DFT results

We ran r²SCAN+U on wattersite (CrHg5O6) and found that its electron mass (along b) is 0.26 m_e, its electron mass (at 8° from a) is 0.34 m_e and its electron mass (at 8° from the normal to the ab plane) is 1.9 m_e.
We ran r²SCAN+rVV10 on TiPuK2Te4 in #10 and found that its electron mass (along b) is 3.2 m_e and its electron mass (along a) is 3.6 m_e.
We ran DFT (r2SCAN) on In5Bi3S12 in #12 and found that its electron mass (along b) is 0.42 m_e, its electron mass (at 8° from c) is 1.6 m_e and its electron mass (at 8° from the normal to the bc plane) is 5.2 m_e.
When PdAg2F5 in #15 is calculated with DFT (r2SCAN), the electron mass (along b) is 2.6 m_e.
When GdLa2SbO7 in #74 is calculated with DFT (r2SCAN), the electron mass (along c) is 0.52 m_e, the electron mass (along b) is 0.53 m_e and the electron mass (along a) is 0.65 m_e.
When RbYSe2O8 in #147 is calculated with DFT (r2SCAN), the electron mass (in the ab plane) is 0.62 m_e and the electron mass (along c) is 0.70 m_e.
We ran DFT (r2SCAN) on LiMgPaS4 in Imma and found that its electron mass (along b) is 3.1 m_e and its electron mass (along a) is 7.7 m_e.
When Rh3PdK3O8 in #166 is calculated with DFT (r2SCAN), the electron mass (in the ab plane) is 1.7 m_e and the electron mass (along c) is 3.2 m_e.